Simulation summary

| crystal | symmetry | case | method | result | experiment |
|---|---|---|---|---|---|
| Cu1 F6 Hf1 | C2/m | - | r2SCAN+U | crystal density 4.75 g/cm³; energy relative to competing phases 37 meV per atom | - |
| ordered Hf0.5Zr0.5O2 | P-1 | - | r2SCAN+rVV10 | crystal density 8.00 g/cm³; energy relative to competing phases 1 meV per atom; cohesive energy of the solid 7.84 eV per atom | - |
| As1 Ca2 La1 O6 | Cmc21 | ISPIN = 1 | DFT (r2SCAN) | crystal density 4.40 g/cm³; cohesive energy of the solid 5.68 eV per atom | - |
| Ca2Ru2O7 | Fd-3m | - | DFT (r2SCAN) | crystal density 4.94 g/cm³; energy relative to competing phases 9 meV per atom; cohesive energy of the solid 5.31 eV per atom | - |
| P3 Pt4 Th2 | I-4m2 | - | DFT (r2SCAN) | crystal density 13.27 g/cm³; energy relative to competing phases 61 meV per atom; cohesive energy of the solid 6.14 eV per atom; Fermi-level density of states 0.44 per eV per atom | - |
| RaPd2P4 | I4/mmm | - | DFT (r2SCAN) | crystal density 6.55 g/cm³; energy relative to competing phases 29 meV per atom; cohesive energy of the solid 4.03 eV per atom; Fermi-level density of states 0.26 per eV per atom | - |
| InAsO3 | R3m | - | DFT (r2SCAN) | crystal density 5.07 g/cm³; energy relative to competing phases 39 meV per atom; cohesive energy of the solid 4.28 eV per atom | - |
| SrCuBi | P63/mmc | - | DFT (r2SCAN) | crystal density 7.20 g/cm³; cohesive energy of the solid 3.30 eV per atom; Fermi-level density of states 0.01 per eV per atom | - |
| Al1 Au1 Ti1 | P63/mmc | - | DFT (r2SCAN) | crystal density 9.19 g/cm³; energy relative to competing phases -33 meV per atom; cohesive energy of the solid 4.46 eV per atom; Fermi-level density of states 0.57 per eV per atom | - |
| Cu1 Ga1 Mn1 Se3 | I-42d | - | r2SCAN+rVV10 | crystal density 5.24 g/cm³; energy relative to competing phases 17 meV per atom; cohesive energy of the solid 3.79 eV per atom | - |
| orthorhombic silicon disulfide | Ibam | - | r2SCAN+rVV10 | crystal density 2.10 g/cm³; energy relative to competing phases 7 meV per atom; cohesive energy of the solid 4.40 eV per atom | density 2 g/cm³, cohesive energy 4.21 eV per atom (heats of formation) |
| C1 Ga2 Ti6 | P4/mmm | - | DFT (PBEsol) | crystal density 5.49 g/cm³; energy relative to competing phases 40 meV per atom; Fermi-level density of states 1.01 per eV per atom | - |
| Ba4 Ir2 O9 | P63/mmc | - | DFT (r2SCAN) | crystal density 7.20 g/cm³; energy relative to competing phases 23 meV per atom; cohesive energy of the solid 5.28 eV per atom; Fermi-level density of states 0.41 per eV per atom | - |
| Mn3Al10 | P63/mmc | - | DFT (r2SCAN) | crystal density 3.75 g/cm³; energy relative to competing phases -12 meV per atom; cohesive energy of the solid 3.72 eV per atom; Fermi-level density of states 0.33 per eV per atom | density 3.708 g/cm³ (X-ray) |
| Ba1 H7 La2 | I4/mmm | - | DFT (r2SCAN) | crystal density 4.71 g/cm³; energy relative to competing phases 22 meV per atom; cohesive energy of the solid 3.30 eV per atom; Fermi-level density of states 0.16 per eV per atom | - |
| Ca1 La1 O4 | Cm | - | r2SCAN+rVV10 | crystal density 4.45 g/cm³; energy relative to competing phases 125 meV per atom; cohesive energy of the solid 5.56 eV per atom | - |
| C1 Ni1 Y1 | P42/mmc | - | DFT (r2SCAN) | crystal density 5.85 g/cm³; energy relative to competing phases -36 meV per atom; cohesive energy of the solid 5.94 eV per atom; Fermi-level density of states 0.36 per eV per atom | - |
| I1 Nd1 Os1 | P-3m1 | - | vdW-DF-cx | crystal density 8.45 g/cm³; energy relative to competing phases 17 meV per atom; Fermi-level density of states 0.45 per eV per atom | - |
| Ba1 O3 Sc1 | Pm-3m | - | DFT (r2SCAN) | crystal density 5.25 g/cm³; energy relative to competing phases 101 meV per atom; cohesive energy of the solid 5.96 eV per atom; Fermi-level density of states 0.69 per eV per atom | - |
| Au2 In2 Sr1 | Pnma | - | DFT (PBEsol) | crystal density 9.77 g/cm³; energy relative to competing phases -9 meV per atom; Fermi-level density of states 0.45 per eV per atom | - |
| As1 Li1 O4 Rb2 | Cmc21 | - | DFT (r2SCAN) | crystal density 3.93 g/cm³; energy relative to competing phases -8 meV per atom; cohesive energy of the solid 4.11 eV per atom | - |
| Rh1 Sn2 | I4/mcm | - | DFT (r2SCAN) | crystal density 9.56 g/cm³; energy relative to competing phases 51 meV per atom; cohesive energy of the solid 4.34 eV per atom; Fermi-level density of states 0.39 per eV per atom | Rh1 Sn2 (CoGe2 type): density 9.39 g/cm³ (low-temperature form) |
| Ruddlesden-Popper Sr3Mo2O7 | - | - | DFT (r2SCAN) | crystal density 5.79 g/cm³; energy relative to competing phases 0 meV per atom; cohesive energy of the solid 5.75 eV per atom; Fermi-level density of states 0.35 per eV per atom | - |
| Ta4NbGeB2 | I4/mcm | - | DFT (r2SCAN) | crystal density 13.32 g/cm³; energy relative to competing phases 2 meV per atom; cohesive energy of the solid 7.48 eV per atom; Fermi-level density of states 0.29 per eV per atom | - |